We ran transition-state theory on rev-vdW-DF2//r2SCAN+rVV10 (no better than guessing on published processes) on the initial uptake of bis(ethylcyclopentadienyl)ruthenium after the inhibitor 1,3-dimethylimidazol-2-ylidene (100 Pa; a layer with a one-molecule gap in each cell wherever it stays) on bare Cu(111) vs. methylated amorphous SiO2 standing in for SiOCH, σ(Si-CH3) = 2.8 nm⁻², σ(OH) = 1.4 nm⁻² (10 Pa precursor partial pressure) (remark: this method missed its lab check on sticking probabilities; first steps on ideal surfaces, not a film's selectivity; one patch of a glass that a learned potential made; the slab may have a lower form; this approach missed its lab check on selectivity; uptake on Cu(111) is rough; uptake on SiOCH may be too high) and found that its orders of magnitude by which uptake on Cu(111) is faster than on SiOCH at 250 °C is 4.0 and its orders of magnitude by which uptake on Cu(111) is faster than on SiOCH at 350 °C is 2.8.